Computed values

With SCAN+rVV10, we obtain for the neutral Rb(Ca) defect in Bi2MgCaRb2 in P-4m2 (24-site supercell) a net spin magnetic moment per cell of 1 Bohr magnetons and a max. atomic spin moment m_s of 0.107 Bohr magnetons.

With DFT-LDA, we obtain for Mg2GaHg5Te8 in P1 (close pair) (remark: doubtful) a net spin magnetic moment per cell of 0.001 Bohr magnetons.